methylated silica glass (SiCOH) with three Si atoms per methyl group (simulation cell Si₃₀C₁₀O₅₅H₃₀), one H2 molecule, at one cell's bottleneck, centred 2.11 Å from the nearest atom of the undisturbed glass, closest contact H to H 2.25 Å
functional: PBE0-D3(BJ) on r2SCAN+rVV10 geometries
remark: not checked against measurements; the glass is a bond-switching model; the top is approximate, as no saddle converged
percolation barrier for permeation through the glass, measured from the free gas: 0.15 eV
diffusion barrier (highest point on the lowest-barrier path through the glass, relative to the lowest-energy site): 0.29 eV